Calculated properties

According to BEEF-vdW, Co₃SiU₂ in P6₃/mmc, no. 194 has a theoretical band gap of 0.0 eV.
According to PBEsol, Cu₂Se₃Si in Cc, no. 9 ((010) biaxial strain, ε = +2.25%) has a theoretical band gap of 0.2 eV.
According to HSE06, Li2Ba2SbBi in P-6m2 has a theoretical band gap of 1.2 eV.
According to GW (G0W0@PBEsol), Na2BrI in R-3m has a theoretical band gap of 5.5 eV.
According to HSE06, C₄CoHgN₄Se₄ in I4̄, no. 82 (remark: doubtful: the k-points may have missed a band edge, or a crossing of bands) has a theoretical band gap of 3.2 eV.
According to RS-DDH, C₃₁H₁₉N₃ in Cc, no. 9 (at p = 1.5 GPa) has a theoretical band gap of 3.9 eV.
According to HSE06, AlIn₃ScTe₆Y in C2, no. 5 (ordered C2 structure with 53% unlike-atom pairs) (remark: doubtful: the gap is so narrow that the bands may be crossed or inverted) has a theoretical band gap of 0.1 eV.
At the HSE06+D3(BJ) level, C₁₄H₁₂O₈S₄ in P1̄, no. 2 (+2.4% uniaxial strain parallel to [100]) shows a theoretical band gap of 1.7 eV.